Calculated properties

tetragonal CaCs2I4 [I4/mmm]
functional: WC
cell volume per atom: 49.0 Å³/atom

Ga2In2Se3Te, ultrathin sheet
functional: WC
calculated largest spacing between adjacent energy levels near the Fermi level: 1.339 eV
calculated energy gap between occupied and unoccupied states: 1.339 eV

CaSiN2 [I-42d], (110) surface, 5.5 Å film
functional: DFT-PBEsol
surface energy γ: 1.59 J/m^2

Rb2FeI4 [P21], neutral I vacancy (site 1 of 4), 28-atom cell
functional: PBEsol0
calculated energy gap between occupied and unoccupied states: 1.220 eV
net spin magnetization integrated over the cell: 15 μB
highest spin moment of any atom: 3.577 μB

monoclinic Au4Ba3Cu2 [C2/m], iron at the copper position (Fe(Cu)), 1 in every 6 substituted
functional: DFT-r2SCAN
substitution energy: 1.33 eV

orthorhombic Mo3Nb2Ta [Amm2]
functional: DFT-PBEsol
compression modulus: 235 GPa

Ni5Cu [P-6m2], (11-20) surface, 3.7 Å film
functional: EAM (force field)
surface energy γ: 3.32 J/m^2

monoclinic AgGaTe2 [P21/c], (010) face, thickness t = 12.2 Å
functional: SOGGA
electron affinity: 4.07 eV

hexagonal Al5Ba5P [P-6m2], neutral antisite phosphorus on the aluminum sublattice (P(Al)) (6-fold site), 44-atom simulation cell
functional: r²SCAN+SOC
electronic density of states near the Fermi level (within about 0.4 eV): 0.417 states/eV per atom

Au2Cu4Sn5Bi [P3m1]
functional: DFT-r2SCAN
unit cell dimension a: 4.259 Å
lattice parameter c: 15.63 Å

cubic AlBa2O6W [Fm-3m], zinc at the aluminum position (Zn(Al)), 1 in every 4 substituted
functional: DFT-PBEsol
substitution energy: 2.42 eV

monoclinic CGe10Si [Cm], neutral native germanium interstitial (Ge(i)), 36-atom simulation cell
functional: GFN1-xTB (tight binding)
remark: doubtful: the average over energy may be far from the value at the Fermi level itself, and can even change the other way
electronic density of states near the Fermi level (within about 0.4 eV): 0.096 states/eV per atom

D022 Pd3Ta [I4/mmm]
functional: DFT-HSE06
electronic density of states near the Fermi level (within about 0.4 eV): 0.276 states/eV per atom

trigonal SnTe2 [P-3m1], (0001) face, thickness t = 22.8 Å
functional: HISS
electronic density of states near the Fermi level (within about 0.2 eV): 0.428 states/eV per atom

cubic LiNbOsSn [F-43m], (110) face, thickness t = 13.4 Å
functional: DFT (LDA)
calculated Eg: 0.00 eV

Ni2Pt7, thin (11-20)-oriented layer, ~7 Å slab cut parallel to {211} of the cubic parent structure, with Pd occupying the outermost Pt sites
functional: DFT (LDA)
E_vac − EF: 5.36 eV

monoclinic AgBO2 [C2/c], (001) face, thickness t = 5.7 Å
functional: r²SCAN+rVV10
electron affinity: 3.91 eV

triclinic FLaO3Se [P-1]
functional: SevenNet-0 (machine-learned potential)
formation energy per atom: -2.44 eV per atom

rhombohedral Al4As7Ga3 [R3], neutral arsenic monovacancy (V(As)) (site 2 of 3), 28-atom simulation cell, with respect to the elemental phases
functional: DFT-PBEsol
formation energy E_f: 3.64 eV

trigonal Ca2IrZn6 [P-3m1], (0001) face, thickness t = 6.0 Å
functional: vdW-DF-C09
E_vac − EF: 3.61 eV

AlFe3Ge, thin (10-11)-oriented layer, about 8 Å thick, orientation given in the ordered crystal's axes, with indium in place of the outermost aluminum
functional: DFT-r2SCAN
remark: doubtful
E_vac − EF: 4.66 eV

tetragonal B4Co4La [P42/n], (001) face, thickness t = 3.8 Å
functional: MACE-MPA-0 (machine-learned potential)
remark: doubtful
surface energy γ: 2.24 J/m^2

orthorhombic CoTa6W5 [Immm]
functional: optB88-vdW
electronic density of states near the Fermi level (within about 0.4 eV): 0.662 states/eV per atom

trigonal Ga3Y2Zn [P3m1], (11-20) face, thickness t = 6.5 Å
functional: DFT-PBEsol
surface energy γ: 1.37 J/m^2

Ta8W [I4/mmm], (100) surface, 14.7 Å film
functional: DFT-r2SCAN
mean distance to the closest neighbouring atom: 2.768 Å
distance between the top and bottom atomic planes of the slab: 12.83 Å
smallest interatomic separation: 2.678 Å

RaCd2Sb2 [P-3m1], In substituting for Cd, 1 in 12
functional: mBEEF
remark: doubtful: it includes the strain energy of another functional's geometry
substitution energy: 0.46 eV

cubic MnMoV2 [F-43m], (110) face, thickness t = 10.4 Å
functional: SevenNet-0 (machine-learned potential)
surface energy γ: 2.79 J/m^2

tetragonal TaTi [P4/nmm]
functional: vdW-DF3-opt1
electronic density of states near the Fermi level (within about 0.2 eV): 1.792 states/eV per atom
average Fermi velocity: 3.361 10⁵ m/s

trigonal Al2C2HfZr3 [P3m1], nitrogen at the carbon position (N(C)) (next to 6 Zr), 1 in every 8 substituted
functional: BEEF-vdW
electronic density of states near the Fermi level (within about 0.4 eV): 0.359 states/eV per atom

CoPt2 [Cmcm]
functional: SevenNet-l3i5 (machine-learned potential)
formation energy per atom: -0.11 eV per atom

orthorhombic CaCu4La2Si4 [Immm], neutral silicon monovacancy (V(Si)) (3-fold site), 33-atom simulation cell, with respect to the elemental phases
functional: DFT-HSE06
remark: doubtful: it includes the strain energy of another functional's geometry
formation energy E_f: 2.10 eV

tavorite CoFLiO4S
functional: DFT-r2SCAN
unit cell dimension a: 5.160 Å
lattice constant b: 5.412 Å
lattice parameter c: 7.197 Å